r²SCAN predicts that CdSe:Ga (wurtzite, P63mc) with Ga_Cd on 6.25% of the Cd sublattice, 1.1×10²¹ cm⁻³ (ordered neutral dopants, undoped-host lattice (r2SCAN+rVV10), site sym. 3m) (remark: not checked against measurements) has a mean NN distance d_NN of Ga of 2.516 angstrom, a minimum nearest-neighbour distance of Ga of 2.511 angstrom, a largest distance from Ga to a nearest neighbor of 2.518 angstrom, a deviation of the gallium position from the ideal site of 0.01 angstrom and an average first-shell distance around the replaced atom in the undoped lattice of 2.642 angstrom.